First-principles data

compound  system  theory  remark  shortest H-Ru distance (adsorbate H, surface Ru) [Å]  H–H bond length in the adsorbate [Å]
H2 adsorbed on Ru(0001) precovered with 2.5 (Cp) per nm²  1.59 nm² cell  rev-vdW-DF2  an adsorbed state may be short-lived  1.72  0.97